At the r²SCAN level, Sr2Pd2Ge in Fdd2 shows an interband ε2 (0.5 eV) of 47, an interband ε2 (0.75 eV) of 32, an interband ε2 (1 eV) of 39, an interband ε2 (1.25 eV) of 32, an interband ε2 (1.5 eV) of 25 and an interband ε2 (2 eV) of 14.
According to r²SCAN, NbW7 in P4/mmm has an interband ε2 (3 eV) of 20 and an interband ε2 (5 eV) of 21.
According to r²SCAN, MnFeCo2 in P4/mmm has an interband ε2 (3 eV) of 20 and an interband ε2 (5 eV) of 6.0.
According to r²SCAN, SrCu2Zn5 in Immm has an interband ε2 (0.5 eV) of 116, an interband ε2 (0.75 eV) of 66, an interband ε2 (1 eV) of 44, an interband ε2 (1.25 eV) of 35, an interband ε2 (1.5 eV) of 23 and an interband ε2 (2 eV) of 11.
At the r²SCAN level, Ba2Pd4Ga3Ge in P-4m2 shows an interband ε2 (0.5 eV) of 85, an interband ε2 (0.75 eV) of 50, an interband ε2 (1 eV) of 39, an interband ε2 (1.25 eV) of 31, an interband ε2 (1.5 eV) of 23 and an interband ε2 (2 eV) of 12.
According to r²SCAN, LaYPd2 in Amm2 has an interband ε2 (3 eV) of 10 and an interband ε2 (5 eV) of 8.1.
At the r²SCAN level, LaCuSi3 in Cmmm shows an interband ε2 (3 eV) of 14 and an interband ε2 (5 eV) of 9.9.
According to r²SCAN, YSc3Au2 in Pmc21 has an interband ε2 (0.5 eV) of 38, an interband ε2 (0.75 eV) of 26, an interband ε2 (1 eV) of 26, an interband ε2 (1.25 eV) of 25, an interband ε2 (1.5 eV) of 24 and an interband ε2 (2 eV) of 15.
At the r²SCAN level, ScPd3Au2 in Cmmm shows an interband ε2 (3 eV) of 18 and an interband ε2 (5 eV) of 6.6.
According to r²SCAN, SrPdGa2Si in Imm2 has an interband ε2 (0.5 eV) of 19, an interband ε2 (0.75 eV) of 22, an interband ε2 (1 eV) of 20, an interband ε2 (1.25 eV) of 16, an interband ε2 (1.5 eV) of 13 and an interband ε2 (2 eV) of 19.
At the r²SCAN level, RhAuZn in P63/mmc shows an interband ε2 (0.5 eV) of 30, an interband ε2 (0.75 eV) of 36, an interband ε2 (1 eV) of 32, an interband ε2 (1.25 eV) of 31, an interband ε2 (1.5 eV) of 41 and an interband ε2 (2 eV) of 19.
According to r²SCAN, MoMnFe4 in F-43m has an interband ε2 (0.5 eV) of 42, an interband ε2 (0.75 eV) of 44, an interband ε2 (1 eV) of 47, an interband ε2 (1.25 eV) of 36, an interband ε2 (1.5 eV) of 35 and an interband ε2 (2 eV) of 35.
According to r²SCAN, Pd7InAs2 in I4/mmm has an interband ε2 (3 eV) of 9.9 and an interband ε2 (5 eV) of 5.8.
At the r²SCAN level, Zr2TiV in Fm-3m shows an interband ε2 (3 eV) of 17 and an interband ε2 (5 eV) of 9.4.
According to r²SCAN, RhGeO4 in Cmmm has an interband ε2 (3 eV) of 2.4 and an interband ε2 (5 eV) of 5.6.
According to r²SCAN, Ti3C2 MXene in P63/mmc has an interband ε2 (0.5 eV) of 48, an interband ε2 (0.75 eV) of 38, an interband ε2 (1 eV) of 24, an interband ε2 (1.25 eV) of 23, an interband ε2 (1.5 eV) of 21 and an interband ε2 (2 eV) of 18.
At the r²SCAN level, Zr4RhPd3 in Pm shows an interband ε2 (0.5 eV) of 70, an interband ε2 (0.75 eV) of 44, an interband ε2 (1 eV) of 32, an interband ε2 (1.25 eV) of 31, an interband ε2 (1.5 eV) of 26 and an interband ε2 (2 eV) of 20.
According to r²SCAN, ZrTi2Ni2 in P4/mbm has an interband ε2 (0.5 eV) of 92, an interband ε2 (0.75 eV) of 73, an interband ε2 (1 eV) of 59, an interband ε2 (1.25 eV) of 42, an interband ε2 (1.5 eV) of 28 and an interband ε2 (2 eV) of 21.
At the r²SCAN level, Mg3Cu4Al2 in C2/m shows an interband ε2 (0.5 eV) of 83, an interband ε2 (0.75 eV) of 69, an interband ε2 (1 eV) of 67, an interband ε2 (1.25 eV) of 39, an interband ε2 (1.5 eV) of 32 and an interband ε2 (2 eV) of 25.
According to r²SCAN, BaIrAgGa2 in P4/mmm has an interband ε2 (3 eV) of 18 and an interband ε2 (5 eV) of 7.8.
At the r²SCAN level, Au5Zn6Ga in Cmmm shows an interband ε2 (3 eV) of 9.1 and an interband ε2 (5 eV) of 3.4.
At the r²SCAN level, Pd3Pb2As in Cmc21 shows an interband ε2 (0.5 eV) of 77, an interband ε2 (0.75 eV) of 74, an interband ε2 (1 eV) of 58, an interband ε2 (1.25 eV) of 41, an interband ε2 (1.5 eV) of 31 and an interband ε2 (2 eV) of 20.
According to r²SCAN, La2NiPd3As4 in P-4m2 has an interband ε2 (0.5 eV) of 78, an interband ε2 (0.75 eV) of 49, an interband ε2 (1 eV) of 25, an interband ε2 (1.25 eV) of 19, an interband ε2 (1.5 eV) of 13 and an interband ε2 (2 eV) of 13.
According to r²SCAN, VMo4Al in C2/m has an interband ε2 (3 eV) of 24 and an interband ε2 (5 eV) of 14.